Compound	Space group	Theory	Lattice constant a [angstrom]	Lattice constant c [angstrom]	Mass per unit volume [g/cm^3]	Mean nearest-neighbor separation [angstrom]
Li₃Al	I4/mmm, No. 139	PBEsol	4.012	8.255	1.194	2.837